First-principles data

| compound | symmetry | system | functional | remark | result |
|---|---|---|---|---|---|
| Fe on Ga's site with added H near the interface of Si3N4 on the polar faces of GaN | - | 3.2 Å into the GaN from interface 1, the Ga face, (0001), of GaN against Si3N4 | HISS | one site in one model; shallow levels aren't counted; its depth differs with its charge | stable defect charge at E$_F$ − E$_V$ = 0, with E$_V$ that of GaN 1 e; stable charge state at the CBM of GaN 0.00 e |
| surface step CCCC* ⟶ CCC* + C* on the silicon-terminated (112) facet of tetragonal WSi$_2$ | - | - | rev-vdW-DF2 | the surface itself rearranges | TS imaginary mode frequency with a frozen slab (absolute value) 244 cm⁻¹ |
| bare Ir(111) | - | ordered monolayer of the thiol C12H23F3S (R-SH → RS* + ½ H2, R = 12,12,12-trifluorododecyl), 3.93 molecules per nm², 1 per cell | r²SCAN+rVV10 on rev-vdW-DF2 geometries | this kind of calculation missed its lab check; such changes were mostly too negative | work-function modification Δϕ due to the coating -0.82 eV |
| amorphous oxide of In and Ga in the atomic ratio 1:2 | - | O atom (bonded to 1 In and 2 Ga; 3.44 Å from the defect) at interstitial H (charge -1; as a hydroxyl; nearest metals Ga at 2.4 Å, Ga at 2.5 Å, Ga at 2.5 Å, In at 2.9 Å and Ga at 3.2 Å) | HSE06 on r²SCAN geometries | such values missed their lab check; a learned potential made the glass; metals trap two of the electrons, and in HSE06 such forms are almost never as stable as charge +1 | ¹⁷O QCC (C_Q) 6.30 MHz |
| ZrSSe (S-Zr-Se from the bottom) on SnS$_2$ bilayer with the top layer displaced halfway from the AbC AcB toward the AbC BaC stacking | - | stacking order: bottom → top, anions: uppercase, in-plane lattices: strained to match | HSE06-D3(BJ) on r²SCAN+rVV10 geometries | not checked against measurements | Δφ (electrostatic potential in vacuum, above minus below) -36.9 mV |
| stibnite Sb$_2$S$_3$ | Pnma | Si atom occupying a S lattice site, substitutional on Wyckoff letter c (multiplicity 4), antimony coordination number 3, mean neighbour distance 2.75 Å | r²SCAN+rVV10 | - | d$_{NN}$(Si–S) at q = +4 2.14 Å; magnitude of the Si displacement from its lattice site for defect charge +4 2.36 Å; d$_{NN}$(Si–S) at q = 0 2.25 Å; magnitude of the Si displacement from its lattice site for defect charge 0 0.70 Å; d$_{NN}$(Si–Sb) at q = -2 2.64 Å; magnitude of the Si displacement from its lattice site for defect charge -2 0.23 Å |
| HfO$_2$:Y (monoclinic P21/c, 12.5 cat.% Y, compensating V_O at 3.12% of O sites, dopants sequentially filling adjacent cation planes ⊥ polar-phase c axis) | - | fully relaxed Hf$_{28}$Y$_4$O$_{62}$ supercell | GGA-PBEsol | not checked against measurements; a more distorted form of the stress-free polar phase is lower | relative energy with respect to the ferroelectric Pca2_1 phase -34.3 meV per formula unit |
| Mo(110) slab with a p(2×1) array of O adatoms in threefold-coordinated hollows (½ monolayer) | - | C atom (in C3H8N; bonded to 3 H and N) of reacted Hf(NEtMe)4 (split into C9H24HfN3 (on Mo and O) and C3H8N (on Mo)), at a coverage of 0.55/nm² | PBEsol ΔSCF on r²SCAN+rVV10 geometries | not checked against measurements; other products may be lower | core-level C 1s binding-energy shift (relative to C bonded to 3 H and N in gaseous Hf(NEtMe)4, a mean over 4 such atoms, after adding the adsorbate-free surface's work function) -0.60 eV |